Task: estimate the vdW-DF3-opt2 result for trigonal Ac2 As1 Br2 (#164).
Answer: volume per atom 34.8 Å³/atom

Task: estimate the r2SCAN result for rhombohedral Ca6 O12 Te1 (#148).
Answer: volume per atom 13.6 Å³/atom